Crystal & Space group & Case & Method & Remark & Result \\
\hline
NiCuP & F$\bar{4}$3m & Co substituting for Ni, 1 out of 8 & DFT-LDA & - & density of states within about 0.4 eV of the Fermi level 0.606 states/eV per atom \\
tetragonal CuSrO$_{2}$ & - & Mo substituting for Sr, 1 out of 8 & PBEsol+U & doubtful: the run may have ended in a false, metastable or unconverged electronic or spin state & density of states within about 0.4 eV of the Fermi level 0.182 states/eV per atom; spin polarisation near the Fermi level -15.81 %; net spin moment of the cell 0.250 μB; largest spin moment on one atom 0.270 μB \\
AgNi$_{4}$La$_{2}$P$_{3}$ & P$\bar{4}$m2 & neutral Ag-on-Ni antisite defect (site 3 of 3), cell size N$_{atoms}$ = 30 & DFT (PBEsol) & - & density of states within about 0.4 eV of the Fermi level 0.550 states/eV per atom \\
NbCu$_{6}$O$_{8}$ & Fm$\bar{3}$m & neutral Cu vacancy, cell size N$_{atoms}$ = 30 & DFT (PBEsol) & - & density of states within about 0.4 eV of the Fermi level 0.408 states/eV per atom \\
NiCrSrP$_{2}$ & I$\bar{4}$m2 & - & DFT-LDA & - & density of states within about 0.4 eV of the Fermi level 0.655 states/eV per atom \\
MgCuSb & Cmc21 & Bi substituting for Sb, 1 in 8 & HISS & - & density of states within about 0.4 eV of the Fermi level 0.067 states/eV per atom \\
Sc$_{4}$SbTe$_{3}$ & I4/mmm & neutral Te vacancy (site 1 of 2), cell size N$_{atoms}$ = 32 & DFT (r2SCAN) & - & density of states within about 0.4 eV of the Fermi level 0.652 states/eV per atom \\
Zn$_{2}$Au$_{2}$Mg$_{3}$ & Cmmm & neutral Au-on-Zn antisite defect, cell size N$_{atoms}$ = 28 & r2SCAN+D4 & doubtful & density of states within about 0.4 eV of the Fermi level 0.252 states/eV per atom \\
ZrW2MoN2 & P4mm & B substituting for N (next to 1 Mo and 5 W), 25% B & optB86b-vdW & - & density of states within about 0.4 eV of the Fermi level 0.657 states/eV per atom \\
Hf3Si2 & P4/mbm & Cd substituting for Hf (6-fold site), 1 in 18 & optB88-vdW & - & density of states within about 0.4 eV of the Fermi level 0.598 states/eV per atom \\
Sr2Ir4InSb3 & C222 & - & optB88-vdW & - & density of states within about 0.4 eV of the Fermi level 0.575 states/eV per atom \\
W$_{5}$Nb$_{2}$C$_{7}$ & P$\bar{6}$m2 & - & DFT-LDA & - & density of states within about 0.4 eV of the Fermi level 0.347 states/eV per atom \\
PdNbSi & Pnma & Li substituting for Si, x_Li = 25% & vdW-DF3-opt1 & - & density of states within about 0.4 eV of the Fermi level 0.572 states/eV per atom \\
cubic Laves phase Rh$_{2}$La & - & Au substituting for Rh, 1 out of 16 & LDA (VWN) & doubtful: the average over energy may be far from the value at the Fermi level itself, and can even change the other way & density of states within about 0.4 eV of the Fermi level 0.635 states/eV per atom \\
PdAsO$_{4}$ & I4$_{1}$md & - & DFT (r2SCAN) & - & density of states within about 0.4 eV of the Fermi level 0.327 states/eV per atom \\
FeIr3 & Pm-3m & Ru substituting for Fe, 1 in 8 & DFT (PBEsol) & doubtful: the cells may be in different spin or electronic states, so their differences needn't come from the stated change & density of states within about 0.4 eV of the Fermi level 1.128 states/eV per atom; spin polarisation near the Fermi level 8.50 %; net spin moment of the cell 10.95 μB; largest spin moment on one atom 2.520 μB \\
A15 AuV$_{3}$ & - & - & rev-vdW-DF2 & - & density of states within about 0.4 eV of the Fermi level 1.430 states/eV per atom \\
BaCuZnAl & R3m & - & hybrid DFT (HSE06) & - & density of states within about 0.4 eV of the Fermi level 0.449 states/eV per atom \\
Ge$_{2}$Si$_{7}$C & R3m & neutral Si vacancy (site 5 of 7), cell size N$_{atoms}$ = 30 & hybrid DFT (HSE06) & - & density of states within about 0.4 eV of the Fermi level 0.178 states/eV per atom \\
ordered Sr$_{0.5}$Ca$_{0.5}$Ni$_{2}$Sn & P$\bar{6}$m2 & - & HISS & - & density of states within about 0.4 eV of the Fermi level 0.445 states/eV per atom \\
Ti$_{4}$GeC$_{2}$P & P$\bar{6}$m2 & neutral Ti vacancy (site 1 of 2), cell size N$_{atoms}$ = 32 & hybrid DFT (HSE06) & - & density of states within about 0.4 eV of the Fermi level 0.343 states/eV per atom \\
NbHf$_{5}$TiC$_{7}$ & Cm & - & DFT-LDA & - & density of states within about 0.4 eV of the Fermi level 0.206 states/eV per atom \\
L12 Pt$_{3}$Ti & - & Au substituting for Ti, x_Au = 11.1% & hybrid DFT (HSE06) & - & density of states within about 0.4 eV of the Fermi level 0.308 states/eV per atom \\
PdSr$_{2}$Ba & Cmcm & - & DFT-LDA & - & density of states within about 0.4 eV of the Fermi level 0.640 states/eV per atom \\
BiLa$_{2}$S & R$\bar{3}$m & Se substituting for S, x_Se = 25% & r2SCAN+SOC & - & density of states within about 0.4 eV of the Fermi level 0.466 states/eV per atom \\
Ga$_{3}$PdPt$_{4}$La$_{2}$ & C222 & Ge substituting for Ga (8-fold site), 1 out of 9 & DFT (PBEsol) & doubtful: it relaxed to a cell whose proportions differ from the given one's by over 8% & density of states within about 0.4 eV of the Fermi level 0.478 states/eV per atom \\
ZrSn3S5Te3 & P3m1 & I substituting for S (site 1 of 5), 1 in 15 & HSE06+D3(BJ) & - & density of states within about 0.4 eV of the Fermi level 0.159 states/eV per atom \\
Ni$_{7}$HfAs$_{2}$ & I4/mmm & neutral Ni vacancy (4-fold site), cell size N$_{atoms}$ = 50 & hybrid DFT (HSE06) & - & density of states within about 0.4 eV of the Fermi level 0.276 states/eV per atom \\
gersdorffite-P213 (NiAsS) & - & neutral S-on-As antisite defect, cell size N$_{atoms}$ = 24 & hybrid DFT (HSE06) & - & density of states within about 0.4 eV of the Fermi level 0.407 states/eV per atom \\
Ba3Fe2InO9 & P-3m1 & Mn substituting for Fe, 1 in 4 & hybrid DFT (HSE06) & - & density of states within about 0.4 eV of the Fermi level 0.066 states/eV per atom; spin polarisation near the Fermi level 82.62 %; net spin moment of the cell 13 μB; largest spin moment on one atom 3.531 μB \\
Ni$_{6}$Co$_{6}$La$_{6}$As$_{11}$P & C222 & - & HISS & - & density of states within about 0.4 eV of the Fermi level 0.333 states/eV per atom \\
Ti$_{5}$SbP$_{2}$ & I4/mcm & - & DFT (PBEsol) & - & density of states within about 0.4 eV of the Fermi level 0.657 states/eV per atom \\